DFT results

Q: What does ωB97M-V//ωB97X-D3(BJ) give for the dissociative (e,2e) ionization of gas-phase In(CF3)3 to CF3⁺ and neutral In(CF3)2 (remark: not checked against measurements)?
A: The reaction threshold energy from thermochemistry at 0 K is 11.45 eV.